Computed values

| Formula | Case | Functional | Lower bound on the magnitude of the TS imaginary frequency [cm-1] |
|---|---|---|---|
| Ge(111), with one H on each top Ge atom | etch step (*Ge)GeBr3 + HF(g) + H2O(g) → *GeH + GeBr3F(g) + H2O(g) (HF breaking the last Ge-Ge back bond, with H2O as the proton's relay), 1.25 nm² cell | r2SCAN+rVV10 | 1092 |